DFT results

VCo₄Al₅ (P4/mmm) by r2SCAN meta-GGA → formation energy -0.5 eV/atom